Compound	Space group	Case	Functional	Remark	Fermi contact hyperfine coupling a_iso of ¹⁷O [MHz]	A_dip(¹⁷O) (A∥ = A_iso + 2A_dip) [MHz]	¹⁷O quadrupole coupling constant [MHz]	Nuclear quadrupole coupling asymmetry η	Atomic spin population (Voronoi partitioning) [electrons]	s-projected spin magnetization within the atom's PAW sphere [electrons]
HfO2	Pca21	La on Hf's site, charge +2, spin 3/2, about C1 symmetry, nucleus: O with 2 Hf at 2.09 to 2.10 Å, 1 O at 2.26 Å and 1 La at 2.44 Å, 4.39 Å from the atom with the most spin	HSE06 hybrid DFT	a lower, rearranged state exists; the ground state is unsure; the defect's images may have set the spin's place; the electron may be partly the host's own	-19.5	-24.3	-7.47	0.22	0.459	0.010